Computed values

r²SCAN+rVV10 run on MnBr3 in R3 finished: FM stabilisation energy against the most favourable competing order = 11 meV per magnetic atom
r²SCAN+rVV10 run on Cu2FeGaTe4 in P-4m2 finished: FM stabilisation energy against the most favourable competing order = -321 meV per magnetic atom
DFT (r2SCAN) run on KFeZnAs2 in I-4m2 finished: FM stabilisation energy against the most favourable competing order = -388 meV per magnetic atom
DFT (r2SCAN) run on V2FeH2 in I4/mmm finished: FM stabilisation energy against the most favourable competing order = -61 meV per magnetic atom
DFT (r2SCAN) run on ScRu2Si2 in Pbcm finished: FM stabilisation energy against the most favourable competing order = -11 meV per magnetic atom
DFT (r2SCAN) run on FeNiPtGe in Pmmm finished: FM stabilisation energy against the most favourable competing order = -89 meV per magnetic atom
r²SCAN+rVV10 run on CuBeF4 in P21/c (remark: the magnetic order is undecided) finished: FM stabilisation energy against the most favourable competing order = -1 meV per magnetic atom
DFT (r2SCAN) run on NiCr2Se2S2 in C2/m finished: FM stabilisation energy against the most favourable competing order = -52 meV per magnetic atom